Calculated properties

| crystal | symmetry | case | theory | remark | result |
|---|---|---|---|---|---|
| YFeB4 | Pbam | - | r²SCAN | the magnetic order is undecided | net magnetic moment μ 0.00 μ_B/atom |
| BaPt3Cu2 | P6/mmm | (30-31) slab | r²SCAN | - | WF 3.90 eV |